First-principles data

[HSE06] Li₅NCl₂ (R-3m, rhombohedral): calculated least direct gap = 3.20 eV